First-principles data

Q: What does Boltzmann equation in r2SCAN+rVV10, with Ag's mass set to 63.5 give for Ag2CdSnTe3Se [Cm] (temperature: 300, mass of: Ag, mass: 63.5)?
A: The off-diagonal share of the phonon thermal conductivity at 300 K from r2SCAN Boltzmann transport with one atomic species assigned a different mass is 13.69 %, the four-phonon scattering fraction for heat-carrying modes at 300 K from the Boltzmann transport equation with r2SCAN and an altered atomic mass for one element is 30.7 %, the mean free path above which phonons carry half of the heat at 300 K (Boltzmann transport equation, r²SCAN, altered mass for one element) is 16.6 nm, the κph,a (300 K, r2SCAN BTE, modified mass for one atomic species) is 0.94 W/m·K, the r2SCAN lattice thermal conductivity κ_lat in the b direction at 300 K from the Boltzmann transport equation with one element's mass altered is 0.91 W/m·K and the c-axis lattice thermal conductivity at 300 K from the Boltzmann transport equation in r2SCAN with the atomic mass of one element altered is 0.79 W/m·K.

Task: estimate the Boltzmann equation in r2SCAN+rVV10, with Mg's mass set to 1 result for MgZn2Se3 [Imm2] (temperature: 300, mass of: Mg, mass: 1.0).
Answer: off-diagonal share of the phonon thermal conductivity at 300 K from r2SCAN Boltzmann transport with one atomic species assigned a different mass 0.71 %, four-phonon scattering fraction for heat-carrying modes at 300 K from the Boltzmann transport equation with r2SCAN and an altered atomic mass for one element 12.8 %, mean free path above which phonons carry half of the heat at 300 K (Boltzmann transport equation, r²SCAN, altered mass for one element) 154.0 nm, κph,a (300 K, r2SCAN BTE, modified mass for one atomic species) 14.70 W/m·K, r2SCAN lattice thermal conductivity κ_lat in the b direction at 300 K from the Boltzmann transport equation with one element's mass altered 12.04 W/m·K and c-axis lattice thermal conductivity at 300 K from the Boltzmann transport equation in r2SCAN with the atomic mass of one element altered 12.29 W/m·K

Q: What does Boltzmann equation in r2SCAN+rVV10, with Li's mass set to 107.9 give for chalcopyrite LiInTe2 [I-42d] (temperature: 300, mass of: Li, mass: 107.9)?
A: The off-diagonal share of the phonon thermal conductivity at 300 K from r2SCAN Boltzmann transport with one atomic species assigned a different mass is 3.00 %, the four-phonon scattering fraction for heat-carrying modes at 300 K from the Boltzmann transport equation with r2SCAN and an altered atomic mass for one element is 20.0 %, the mean free path above which phonons carry half of the heat at 300 K (Boltzmann transport equation, r²SCAN, altered mass for one element) is 71.1 nm, the κph,a (300 K, r2SCAN BTE, modified mass for one atomic species) is 2.32 W/m·K, the r2SCAN lattice thermal conductivity κ_lat in the b direction at 300 K from the Boltzmann transport equation with one element's mass altered is 2.32 W/m·K and the c-axis lattice thermal conductivity at 300 K from the Boltzmann transport equation in r2SCAN with the atomic mass of one element altered is 2.98 W/m·K.

Task: estimate the Boltzmann equation in r2SCAN, with C's mass set to 28.1 result for Mg2C [Fm-3m] (temperature: 300, mass of: C, mass: 28.1).
Answer: off-diagonal share of the phonon thermal conductivity at 300 K from r2SCAN Boltzmann transport with one atomic species assigned a different mass 5.13 %, four-phonon scattering fraction for heat-carrying modes at 300 K from the Boltzmann transport equation with r2SCAN and an altered atomic mass for one element 6.1 %, mean free path above which phonons carry half of the heat at 300 K (Boltzmann transport equation, r²SCAN, altered mass for one element) 9.4 nm, κph,a (300 K, r2SCAN BTE, modified mass for one atomic species) 16.37 W/m·K, r2SCAN lattice thermal conductivity κ_lat in the b direction at 300 K from the Boltzmann transport equation with one element's mass altered 16.37 W/m·K and c-axis lattice thermal conductivity at 300 K from the Boltzmann transport equation in r2SCAN with the atomic mass of one element altered 16.37 W/m·K

Q: What does Boltzmann equation in r2SCAN, with Zn's mass set to 24.3 give for Zn2SeS [P-4m2] (temperature: 300, mass of: Zn, mass: 24.3)?
A: The off-diagonal share of the phonon thermal conductivity at 300 K from r2SCAN Boltzmann transport with one atomic species assigned a different mass is 0.31 %, the four-phonon scattering fraction for heat-carrying modes at 300 K from the Boltzmann transport equation with r2SCAN and an altered atomic mass for one element is 11.4 %, the mean free path above which phonons carry half of the heat at 300 K (Boltzmann transport equation, r²SCAN, altered mass for one element) is 141.3 nm, the κph,a (300 K, r2SCAN BTE, modified mass for one atomic species) is 25.51 W/m·K, the r2SCAN lattice thermal conductivity κ_lat in the b direction at 300 K from the Boltzmann transport equation with one element's mass altered is 25.51 W/m·K and the c-axis lattice thermal conductivity at 300 K from the Boltzmann transport equation in r2SCAN with the atomic mass of one element altered is 21.42 W/m·K.

Q: What does Boltzmann equation in r2SCAN+rVV10, with As's mass set to 121.8 give for Al2BiAs [I-42d] (temperature: 300, mass of: As, mass: 121.8)?
A: The off-diagonal share of the phonon thermal conductivity at 300 K from r2SCAN Boltzmann transport with one atomic species assigned a different mass is 0.60 %, the four-phonon scattering fraction for heat-carrying modes at 300 K from the Boltzmann transport equation with r2SCAN and an altered atomic mass for one element is 11.9 %, the mean free path above which phonons carry half of the heat at 300 K (Boltzmann transport equation, r²SCAN, altered mass for one element) is 263.7 nm, the κph,a (300 K, r2SCAN BTE, modified mass for one atomic species) is 21.56 W/m·K, the r2SCAN lattice thermal conductivity κ_lat in the b direction at 300 K from the Boltzmann transport equation with one element's mass altered is 21.56 W/m·K and the c-axis lattice thermal conductivity at 300 K from the Boltzmann transport equation in r2SCAN with the atomic mass of one element altered is 18.66 W/m·K.

Task: estimate the Boltzmann equation in r2SCAN+rVV10, with Cd's mass set to 24.3 result for CdSnP2 chalcopyrite (temperature: 300, mass of: Cd, mass: 24.3).
Answer: off-diagonal share of the phonon thermal conductivity at 300 K from r2SCAN Boltzmann transport with one atomic species assigned a different mass 0.74 %, four-phonon scattering fraction for heat-carrying modes at 300 K from the Boltzmann transport equation with r2SCAN and an altered atomic mass for one element 12.5 %, mean free path above which phonons carry half of the heat at 300 K (Boltzmann transport equation, r²SCAN, altered mass for one element) 262.8 nm, κph,a (300 K, r2SCAN BTE, modified mass for one atomic species) 18.77 W/m·K, r2SCAN lattice thermal conductivity κ_lat in the b direction at 300 K from the Boltzmann transport equation with one element's mass altered 18.77 W/m·K and c-axis lattice thermal conductivity at 300 K from the Boltzmann transport equation in r2SCAN with the atomic mass of one element altered 19.82 W/m·K

Task: estimate the Boltzmann equation in r2SCAN, with Li's mass set to 107.9 result for wurtz-stannite Li2CdSnS4 (temperature: 300, mass of: Li, mass: 107.9).
Answer: off-diagonal share of the phonon thermal conductivity at 300 K from r2SCAN Boltzmann transport with one atomic species assigned a different mass 2.52 %, four-phonon scattering fraction for heat-carrying modes at 300 K from the Boltzmann transport equation with r2SCAN and an altered atomic mass for one element 14.1 %, mean free path above which phonons carry half of the heat at 300 K (Boltzmann transport equation, r²SCAN, altered mass for one element) 105.5 nm, κph,a (300 K, r2SCAN BTE, modified mass for one atomic species) 5.05 W/m·K, r2SCAN lattice thermal conductivity κ_lat in the b direction at 300 K from the Boltzmann transport equation with one element's mass altered 3.28 W/m·K and c-axis lattice thermal conductivity at 300 K from the Boltzmann transport equation in r2SCAN with the atomic mass of one element altered 4.90 W/m·K

Q: What does Boltzmann equation in r2SCAN, with Zr's mass set to 175 give for Lu2ZrO5 [Cmcm] (temperature: 300, mass of: Zr, mass: 175.0)?
A: The off-diagonal share of the phonon thermal conductivity at 300 K from r2SCAN Boltzmann transport with one atomic species assigned a different mass is 2.96 %, the four-phonon scattering fraction for heat-carrying modes at 300 K from the Boltzmann transport equation with r2SCAN and an altered atomic mass for one element is 6.2 %, the mean free path above which phonons carry half of the heat at 300 K (Boltzmann transport equation, r²SCAN, altered mass for one element) is 64.1 nm, the κph,a (300 K, r2SCAN BTE, modified mass for one atomic species) is 12.21 W/m·K, the r2SCAN lattice thermal conductivity κ_lat in the b direction at 300 K from the Boltzmann transport equation with one element's mass altered is 8.38 W/m·K and the c-axis lattice thermal conductivity at 300 K from the Boltzmann transport equation in r2SCAN with the atomic mass of one element altered is 13.87 W/m·K.

Q: What does Boltzmann equation in r2SCAN, with S's mass set to 75 give for RhSnS [P21/c] (temperature: 300, mass of: S, mass: 75.0)?
A: The off-diagonal share of the phonon thermal conductivity at 300 K from r2SCAN Boltzmann transport with one atomic species assigned a different mass is 0.99 %, the four-phonon scattering fraction for heat-carrying modes at 300 K from the Boltzmann transport equation with r2SCAN and an altered atomic mass for one element is 3.0 %, the mean free path above which phonons carry half of the heat at 300 K (Boltzmann transport equation, r²SCAN, altered mass for one element) is 74.0 nm, the κph,a (300 K, r2SCAN BTE, modified mass for one atomic species) is 11.83 W/m·K, the r2SCAN lattice thermal conductivity κ_lat in the b direction at 300 K from the Boltzmann transport equation with one element's mass altered is 11.89 W/m·K and the c-axis lattice thermal conductivity at 300 K from the Boltzmann transport equation in r2SCAN with the atomic mass of one element altered is 11.76 W/m·K.

Q: What does Boltzmann equation in r2SCAN+rVV10, with Mg's mass set to 200.6 give for MgHgTe2 [R3m] (temperature: 300, mass of: Mg, mass: 200.6)?
A: The off-diagonal share of the phonon thermal conductivity at 300 K from r2SCAN Boltzmann transport with one atomic species assigned a different mass is 4.00 %, the four-phonon scattering fraction for heat-carrying modes at 300 K from the Boltzmann transport equation with r2SCAN and an altered atomic mass for one element is 46.0 %, the mean free path above which phonons carry half of the heat at 300 K (Boltzmann transport equation, r²SCAN, altered mass for one element) is 23.8 nm, the κph,a (300 K, r2SCAN BTE, modified mass for one atomic species) is 1.52 W/m·K, the r2SCAN lattice thermal conductivity κ_lat in the b direction at 300 K from the Boltzmann transport equation with one element's mass altered is 1.52 W/m·K and the c-axis lattice thermal conductivity at 300 K from the Boltzmann transport equation in r2SCAN with the atomic mass of one element altered is 1.45 W/m·K.

Q: What does Boltzmann equation in r2SCAN, with Hf's mass set to 91.2 give for Ba4HfO6 [R-3c] (temperature: 300, mass of: Hf, mass: 91.2)?
A: The off-diagonal share of the phonon thermal conductivity at 300 K from r2SCAN Boltzmann transport with one atomic species assigned a different mass is 17.68 %, the four-phonon scattering fraction for heat-carrying modes at 300 K from the Boltzmann transport equation with r2SCAN and an altered atomic mass for one element is 9.6 %, the mean free path above which phonons carry half of the heat at 300 K (Boltzmann transport equation, r²SCAN, altered mass for one element) is 14.1 nm, the κph,a (300 K, r2SCAN BTE, modified mass for one atomic species) is 1.86 W/m·K, the r2SCAN lattice thermal conductivity κ_lat in the b direction at 300 K from the Boltzmann transport equation with one element's mass altered is 1.86 W/m·K and the c-axis lattice thermal conductivity at 300 K from the Boltzmann transport equation in r2SCAN with the atomic mass of one element altered is 2.83 W/m·K.

Q: What does Boltzmann equation in r2SCAN, with Ca's mass set to 300 give for CaAu2O4 [I41/a] (temperature: 300, mass of: Ca, mass: 300.0)?
A: The off-diagonal share of the phonon thermal conductivity at 300 K from r2SCAN Boltzmann transport with one atomic species assigned a different mass is 2.67 %, the four-phonon scattering fraction for heat-carrying modes at 300 K from the Boltzmann transport equation with r2SCAN and an altered atomic mass for one element is 6.4 %, the mean free path above which phonons carry half of the heat at 300 K (Boltzmann transport equation, r²SCAN, altered mass for one element) is 56.8 nm, the κph,a (300 K, r2SCAN BTE, modified mass for one atomic species) is 7.18 W/m·K, the r2SCAN lattice thermal conductivity κ_lat in the b direction at 300 K from the Boltzmann transport equation with one element's mass altered is 7.18 W/m·K and the c-axis lattice thermal conductivity at 300 K from the Boltzmann transport equation in r2SCAN with the atomic mass of one element altered is 8.47 W/m·K.

Q: What does Boltzmann equation in r2SCAN, with Hg's mass set to 69.7 give for MgHgSe2 [I-42d] (temperature: 300, mass of: Hg, mass: 69.7)?
A: The off-diagonal share of the phonon thermal conductivity at 300 K from r2SCAN Boltzmann transport with one atomic species assigned a different mass is 10.39 %, the four-phonon scattering fraction for heat-carrying modes at 300 K from the Boltzmann transport equation with r2SCAN and an altered atomic mass for one element is 35.0 %, the mean free path above which phonons carry half of the heat at 300 K (Boltzmann transport equation, r²SCAN, altered mass for one element) is 24.0 nm, the κph,a (300 K, r2SCAN BTE, modified mass for one atomic species) is 1.38 W/m·K, the r2SCAN lattice thermal conductivity κ_lat in the b direction at 300 K from the Boltzmann transport equation with one element's mass altered is 1.38 W/m·K and the c-axis lattice thermal conductivity at 300 K from the Boltzmann transport equation in r2SCAN with the atomic mass of one element altered is 1.42 W/m·K.

Q: What does Boltzmann equation in r2SCAN+rVV10, with S's mass set to 79 give for MgCd2S3 [Cmc21] (temperature: 300, mass of: S, mass: 79.0)?
A: The off-diagonal share of the phonon thermal conductivity at 300 K from r2SCAN Boltzmann transport with one atomic species assigned a different mass is 1.91 %, the four-phonon scattering fraction for heat-carrying modes at 300 K from the Boltzmann transport equation with r2SCAN and an altered atomic mass for one element is 18.6 %, the mean free path above which phonons carry half of the heat at 300 K (Boltzmann transport equation, r²SCAN, altered mass for one element) is 95.3 nm, the κph,a (300 K, r2SCAN BTE, modified mass for one atomic species) is 4.64 W/m·K, the r2SCAN lattice thermal conductivity κ_lat in the b direction at 300 K from the Boltzmann transport equation with one element's mass altered is 5.08 W/m·K and the c-axis lattice thermal conductivity at 300 K from the Boltzmann transport equation in r2SCAN with the atomic mass of one element altered is 5.59 W/m·K.

Q: What does Boltzmann equation in r2SCAN, with Na's mass set to 39.1 give for Na2ZrS3 [C2/m] (temperature: 300, mass of: Na, mass: 39.1)?
A: The off-diagonal share of the phonon thermal conductivity at 300 K from r2SCAN Boltzmann transport with one atomic species assigned a different mass is 12.00 %, the four-phonon scattering fraction for heat-carrying modes at 300 K from the Boltzmann transport equation with r2SCAN and an altered atomic mass for one element is 13.0 %, the mean free path above which phonons carry half of the heat at 300 K (Boltzmann transport equation, r²SCAN, altered mass for one element) is 22.3 nm, the κph,a (300 K, r2SCAN BTE, modified mass for one atomic species) is 2.53 W/m·K, the r2SCAN lattice thermal conductivity κ_lat in the b direction at 300 K from the Boltzmann transport equation with one element's mass altered is 2.14 W/m·K and the c-axis lattice thermal conductivity at 300 K from the Boltzmann transport equation in r2SCAN with the atomic mass of one element altered is 1.68 W/m·K.

Task: estimate the Boltzmann equation in r2SCAN+rVV10, with Hg's mass set to 112.4 result for MgHgZn2Se4 [I-42m] (temperature: 300, mass of: Hg, mass: 112.4).
Answer: off-diagonal share of the phonon thermal conductivity at 300 K from r2SCAN Boltzmann transport with one atomic species assigned a different mass 3.92 %, four-phonon scattering fraction for heat-carrying modes at 300 K from the Boltzmann transport equation with r2SCAN and an altered atomic mass for one element 26.2 %, mean free path above which phonons carry half of the heat at 300 K (Boltzmann transport equation, r²SCAN, altered mass for one element) 39.2 nm, κph,a (300 K, r2SCAN BTE, modified mass for one atomic species) 3.22 W/m·K, r2SCAN lattice thermal conductivity κ_lat in the b direction at 300 K from the Boltzmann transport equation with one element's mass altered 3.22 W/m·K and c-axis lattice thermal conductivity at 300 K from the Boltzmann transport equation in r2SCAN with the atomic mass of one element altered 2.47 W/m·K

Q: What does Boltzmann equation in r2SCAN, with Sr's mass set to 18.4 give for monoclinic Sr2SiO4 (temperature: 300, mass of: Sr, mass: 18.4)?
A: The off-diagonal share of the phonon thermal conductivity at 300 K from r2SCAN Boltzmann transport with one atomic species assigned a different mass is 23.81 %, the four-phonon scattering fraction for heat-carrying modes at 300 K from the Boltzmann transport equation with r2SCAN and an altered atomic mass for one element is 14.3 %, the mean free path above which phonons carry half of the heat at 300 K (Boltzmann transport equation, r²SCAN, altered mass for one element) is 16.4 nm, the κph,a (300 K, r2SCAN BTE, modified mass for one atomic species) is 2.46 W/m·K, the r2SCAN lattice thermal conductivity κ_lat in the b direction at 300 K from the Boltzmann transport equation with one element's mass altered is 3.66 W/m·K and the c-axis lattice thermal conductivity at 300 K from the Boltzmann transport equation in r2SCAN with the atomic mass of one element altered is 2.48 W/m·K.

Q: What does Boltzmann equation in r2SCAN, with Ti's mass set to 178.5 give for TiSiO4 [Cmmm] (temperature: 300, mass of: Ti, mass: 178.5)?
A: The off-diagonal share of the phonon thermal conductivity at 300 K from r2SCAN Boltzmann transport with one atomic species assigned a different mass is 1.40 %, the four-phonon scattering fraction for heat-carrying modes at 300 K from the Boltzmann transport equation with r2SCAN and an altered atomic mass for one element is 9.5 %, the mean free path above which phonons carry half of the heat at 300 K (Boltzmann transport equation, r²SCAN, altered mass for one element) is 36.2 nm, the κph,a (300 K, r2SCAN BTE, modified mass for one atomic species) is 19.32 W/m·K, the r2SCAN lattice thermal conductivity κ_lat in the b direction at 300 K from the Boltzmann transport equation with one element's mass altered is 20.80 W/m·K and the c-axis lattice thermal conductivity at 300 K from the Boltzmann transport equation in r2SCAN with the atomic mass of one element altered is 34.86 W/m·K.

Task: estimate the Boltzmann equation in r2SCAN, with Ge's mass set to 118.7 result for chalcopyrite BeGeAs2 (temperature: 300, mass of: Ge, mass: 118.7).
Answer: off-diagonal share of the phonon thermal conductivity at 300 K from r2SCAN Boltzmann transport with one atomic species assigned a different mass 0.30 %, four-phonon scattering fraction for heat-carrying modes at 300 K from the Boltzmann transport equation with r2SCAN and an altered atomic mass for one element 6.6 %, mean free path above which phonons carry half of the heat at 300 K (Boltzmann transport equation, r²SCAN, altered mass for one element) 305.8 nm, κph,a (300 K, r2SCAN BTE, modified mass for one atomic species) 37.20 W/m·K, r2SCAN lattice thermal conductivity κ_lat in the b direction at 300 K from the Boltzmann transport equation with one element's mass altered 37.20 W/m·K and c-axis lattice thermal conductivity at 300 K from the Boltzmann transport equation in r2SCAN with the atomic mass of one element altered 35.51 W/m·K

Task: estimate the Boltzmann equation in r2SCAN, with Zn's mass set to 28.1 result for BeZnSi2P4 [I-4] (temperature: 300, grain: 20, mass of: Zn, mass: 28.1).
Answer: off-diagonal share of the phonon thermal conductivity at 300 K from r2SCAN Boltzmann transport with one atomic species assigned a different mass 0.13 %, four-phonon scattering fraction for heat-carrying modes at 300 K from the Boltzmann transport equation with r2SCAN and an altered atomic mass for one element 5.2 %, mean free path above which phonons carry half of the heat at 300 K (Boltzmann transport equation, r²SCAN, altered mass for one element) 402.2 nm, κph,a (300 K, r2SCAN BTE, modified mass for one atomic species) 66.00 W/m·K, r2SCAN lattice thermal conductivity κ_lat in the b direction at 300 K from the Boltzmann transport equation with one element's mass altered 66.00 W/m·K and c-axis lattice thermal conductivity at 300 K from the Boltzmann transport equation in r2SCAN with the atomic mass of one element altered 67.02 W/m·K

Task: estimate the Boltzmann equation in r2SCAN+rVV10, with O's mass set to 79 result for InO [I4/mmm] (temperature: 300, mass of: O, mass: 79.0).
Answer: off-diagonal share of the phonon thermal conductivity at 300 K from r2SCAN Boltzmann transport with one atomic species assigned a different mass 1.14 %, four-phonon scattering fraction for heat-carrying modes at 300 K from the Boltzmann transport equation with r2SCAN and an altered atomic mass for one element 7.3 %, mean free path above which phonons carry half of the heat at 300 K (Boltzmann transport equation, r²SCAN, altered mass for one element) 90.0 nm, κph,a (300 K, r2SCAN BTE, modified mass for one atomic species) 20.13 W/m·K, r2SCAN lattice thermal conductivity κ_lat in the b direction at 300 K from the Boltzmann transport equation with one element's mass altered 20.13 W/m·K and c-axis lattice thermal conductivity at 300 K from the Boltzmann transport equation in r2SCAN with the atomic mass of one element altered 13.22 W/m·K

Task: estimate the Boltzmann equation in r2SCAN, with Hg's mass set to 112.4 result for HgGa4Sb4Te [R3m] (temperature: 300, mass of: Hg, mass: 112.4).
Answer: off-diagonal share of the phonon thermal conductivity at 300 K from r2SCAN Boltzmann transport with one atomic species assigned a different mass 2.82 %, four-phonon scattering fraction for heat-carrying modes at 300 K from the Boltzmann transport equation with r2SCAN and an altered atomic mass for one element 23.6 %, mean free path above which phonons carry half of the heat at 300 K (Boltzmann transport equation, r²SCAN, altered mass for one element) 29.6 nm, κph,a (300 K, r2SCAN BTE, modified mass for one atomic species) 5.29 W/m·K, r2SCAN lattice thermal conductivity κ_lat in the b direction at 300 K from the Boltzmann transport equation with one element's mass altered 5.29 W/m·K and c-axis lattice thermal conductivity at 300 K from the Boltzmann transport equation in r2SCAN with the atomic mass of one element altered 1.77 W/m·K

Q: What does Boltzmann equation in r2SCAN+rVV10, with Mg's mass set to 95.2 give for Mg3TeSe2 [Cc] (temperature: 300, mass of: Mg, mass: 95.2)?
A: The off-diagonal share of the phonon thermal conductivity at 300 K from r2SCAN Boltzmann transport with one atomic species assigned a different mass is 2.54 %, the four-phonon scattering fraction for heat-carrying modes at 300 K from the Boltzmann transport equation with r2SCAN and an altered atomic mass for one element is 12.9 %, the mean free path above which phonons carry half of the heat at 300 K (Boltzmann transport equation, r²SCAN, altered mass for one element) is 85.7 nm, the κph,a (300 K, r2SCAN BTE, modified mass for one atomic species) is 7.00 W/m·K, the r2SCAN lattice thermal conductivity κ_lat in the b direction at 300 K from the Boltzmann transport equation with one element's mass altered is 6.24 W/m·K and the c-axis lattice thermal conductivity at 300 K from the Boltzmann transport equation in r2SCAN with the atomic mass of one element altered is 7.14 W/m·K.

Task: estimate the Boltzmann equation in r2SCAN, with Hf's mass set to 47.9 result for Hf3SnO8 [P2] (temperature: 300, grain: 20, mass of: Hf, mass: 47.9).
Answer: off-diagonal share of the phonon thermal conductivity at 300 K from r2SCAN Boltzmann transport with one atomic species assigned a different mass 3.49 %, four-phonon scattering fraction for heat-carrying modes at 300 K from the Boltzmann transport equation with r2SCAN and an altered atomic mass for one element 2.5 %, mean free path above which phonons carry half of the heat at 300 K (Boltzmann transport equation, r²SCAN, altered mass for one element) 48.1 nm, κph,a (300 K, r2SCAN BTE, modified mass for one atomic species) 13.44 W/m·K, r2SCAN lattice thermal conductivity κ_lat in the b direction at 300 K from the Boltzmann transport equation with one element's mass altered 9.87 W/m·K and c-axis lattice thermal conductivity at 300 K from the Boltzmann transport equation in r2SCAN with the atomic mass of one element altered 13.20 W/m·K

Q: What does Boltzmann equation in r2SCAN, with Sb's mass set to 74.9 give for NaSbTeO6 [P-31c] (temperature: 300, mass of: Sb, mass: 74.9)?
A: The off-diagonal share of the phonon thermal conductivity at 300 K from r2SCAN Boltzmann transport with one atomic species assigned a different mass is 2.54 %, the four-phonon scattering fraction for heat-carrying modes at 300 K from the Boltzmann transport equation with r2SCAN and an altered atomic mass for one element is 12.4 %, the mean free path above which phonons carry half of the heat at 300 K (Boltzmann transport equation, r²SCAN, altered mass for one element) is 45.9 nm, the κph,a (300 K, r2SCAN BTE, modified mass for one atomic species) is 16.79 W/m·K, the r2SCAN lattice thermal conductivity κ_lat in the b direction at 300 K from the Boltzmann transport equation with one element's mass altered is 16.79 W/m·K and the c-axis lattice thermal conductivity at 300 K from the Boltzmann transport equation in r2SCAN with the atomic mass of one element altered is 1.83 W/m·K.

Task: estimate the Boltzmann equation in r2SCAN, with Li's mass set to 23 result for LiGaO2 [Pna21] (temperature: 300, mass of: Li, mass: 23.0).
Answer: off-diagonal share of the phonon thermal conductivity at 300 K from r2SCAN Boltzmann transport with one atomic species assigned a different mass 2.01 %, four-phonon scattering fraction for heat-carrying modes at 300 K from the Boltzmann transport equation with r2SCAN and an altered atomic mass for one element 4.5 %, mean free path above which phonons carry half of the heat at 300 K (Boltzmann transport equation, r²SCAN, altered mass for one element) 70.8 nm, κph,a (300 K, r2SCAN BTE, modified mass for one atomic species) 16.28 W/m·K, r2SCAN lattice thermal conductivity κ_lat in the b direction at 300 K from the Boltzmann transport equation with one element's mass altered 14.94 W/m·K and c-axis lattice thermal conductivity at 300 K from the Boltzmann transport equation in r2SCAN with the atomic mass of one element altered 17.84 W/m·K

Q: What does Boltzmann equation in r2SCAN, with K's mass set to 133 give for KYTe2 [R-3m] (temperature: 300, mass of: K, mass: 133.0)?
A: The off-diagonal share of the phonon thermal conductivity at 300 K from r2SCAN Boltzmann transport with one atomic species assigned a different mass is 2.93 %, the four-phonon scattering fraction for heat-carrying modes at 300 K from the Boltzmann transport equation with r2SCAN and an altered atomic mass for one element is 12.2 %, the mean free path above which phonons carry half of the heat at 300 K (Boltzmann transport equation, r²SCAN, altered mass for one element) is 13.0 nm, the κph,a (300 K, r2SCAN BTE, modified mass for one atomic species) is 2.30 W/m·K, the r2SCAN lattice thermal conductivity κ_lat in the b direction at 300 K from the Boltzmann transport equation with one element's mass altered is 2.30 W/m·K and the c-axis lattice thermal conductivity at 300 K from the Boltzmann transport equation in r2SCAN with the atomic mass of one element altered is 1.53 W/m·K.

Q: What does Boltzmann equation in r2SCAN+rVV10, with Mg's mass set to 89 give for Mg2CdZnSe4 [I-42m] (temperature: 300, mass of: Mg, mass: 89.0)?
A: The off-diagonal share of the phonon thermal conductivity at 300 K from r2SCAN Boltzmann transport with one atomic species assigned a different mass is 1.89 %, the four-phonon scattering fraction for heat-carrying modes at 300 K from the Boltzmann transport equation with r2SCAN and an altered atomic mass for one element is 15.6 %, the mean free path above which phonons carry half of the heat at 300 K (Boltzmann transport equation, r²SCAN, altered mass for one element) is 123.2 nm, the κph,a (300 K, r2SCAN BTE, modified mass for one atomic species) is 7.58 W/m·K, the r2SCAN lattice thermal conductivity κ_lat in the b direction at 300 K from the Boltzmann transport equation with one element's mass altered is 7.58 W/m·K and the c-axis lattice thermal conductivity at 300 K from the Boltzmann transport equation in r2SCAN with the atomic mass of one element altered is 7.21 W/m·K.

Q: What does Boltzmann equation in r2SCAN, with Te's mass set to 79 give for AgZnInTe3 [Cm] (temperature: 300, mass of: Te, mass: 79.0)?
A: The off-diagonal share of the phonon thermal conductivity at 300 K from r2SCAN Boltzmann transport with one atomic species assigned a different mass is 2.85 %, the four-phonon scattering fraction for heat-carrying modes at 300 K from the Boltzmann transport equation with r2SCAN and an altered atomic mass for one element is 26.4 %, the mean free path above which phonons carry half of the heat at 300 K (Boltzmann transport equation, r²SCAN, altered mass for one element) is 129.0 nm, the κph,a (300 K, r2SCAN BTE, modified mass for one atomic species) is 2.54 W/m·K, the r2SCAN lattice thermal conductivity κ_lat in the b direction at 300 K from the Boltzmann transport equation with one element's mass altered is 2.97 W/m·K and the c-axis lattice thermal conductivity at 300 K from the Boltzmann transport equation in r2SCAN with the atomic mass of one element altered is 2.33 W/m·K.

Task: estimate the Boltzmann equation in r2SCAN, with Ge's mass set to 118.7 result for GeS2 [Fd-3m] (temperature: 300, mass of: Ge, mass: 118.7).
Answer: off-diagonal share of the phonon thermal conductivity at 300 K from r2SCAN Boltzmann transport with one atomic species assigned a different mass 7.19 %, four-phonon scattering fraction for heat-carrying modes at 300 K from the Boltzmann transport equation with r2SCAN and an altered atomic mass for one element 3.7 %, mean free path above which phonons carry half of the heat at 300 K (Boltzmann transport equation, r²SCAN, altered mass for one element) 86.2 nm, κph,a (300 K, r2SCAN BTE, modified mass for one atomic species) 4.75 W/m·K, r2SCAN lattice thermal conductivity κ_lat in the b direction at 300 K from the Boltzmann transport equation with one element's mass altered 4.75 W/m·K and c-axis lattice thermal conductivity at 300 K from the Boltzmann transport equation in r2SCAN with the atomic mass of one element altered 4.75 W/m·K

Q: What does Boltzmann equation in r2SCAN, with Li's mass set to 79 give for phenakite-type Li2SeO4 (temperature: 300, mass of: Li, mass: 79.0)?
A: The off-diagonal share of the phonon thermal conductivity at 300 K from r2SCAN Boltzmann transport with one atomic species assigned a different mass is 14.88 %, the four-phonon scattering fraction for heat-carrying modes at 300 K from the Boltzmann transport equation with r2SCAN and an altered atomic mass for one element is 14.0 %, the mean free path above which phonons carry half of the heat at 300 K (Boltzmann transport equation, r²SCAN, altered mass for one element) is 36.6 nm, the κph,a (300 K, r2SCAN BTE, modified mass for one atomic species) is 2.07 W/m·K, the r2SCAN lattice thermal conductivity κ_lat in the b direction at 300 K from the Boltzmann transport equation with one element's mass altered is 2.07 W/m·K and the c-axis lattice thermal conductivity at 300 K from the Boltzmann transport equation in r2SCAN with the atomic mass of one element altered is 3.33 W/m·K.